Simulation summary

compound & space group & method & remark & highest phonon wavenumber at q = 0 (without LO–TO splitting) [cm^-1] \\
\hline
orthorhombic Ir$_{13}$Cr$_3$ & Amm2, #38 & PET-OMat-S (machine-learned potential) & without LO-TO splitting & 232 \\